Crystal; System; Functional; Remark; Log10 of the forward rate constant in s⁻¹ (200 °C); Log10 of the forward rate constant in s⁻¹ (300 °C); Log10 of the forward rate constant in s⁻¹ (400 °C)
reaction Ru(cymene)(chd)* → Ru(cymene)* + chd* on Ru(0001) precovered with 7.5 O per nm²; 1.59 nm² cell, chd: 1,3-cyclohexadiene, cymene: p-cymene; harmonic transition-state theory on RPBE//rev-vdW-DF2; "includes a transfer of charge that depends on the cell, and is probably overstated; the path may rise further; only an estimate, as no saddle converged; may be too fast, as any rise to the separated fragments isn't counted"; -2.4; 0.2; 2.0